r2SCAN predicts that Ba2PN3 in P-1 (at T = 300 K) has a lattice thermal conductivity along the a axis within a single 100 nm grain of 1.2 W/m-K, a b-axis lattice thermal conductivity of a single 100 nm grain of 1.5 W/m-K and a c-axis lattice thermal conductivity of a single 100 nm grain of 1.5 W/m-K.

r²SCAN+rVV10 predicts that CaLaAsTe in R3m (at 600 K) has a lattice thermal conductivity along the a axis within a single 100 nm grain of 2.3 W/m-K, a b-axis lattice thermal conductivity of a single 100 nm grain of 2.3 W/m-K and a c-axis lattice thermal conductivity of a single 100 nm grain of 1.6 W/m-K.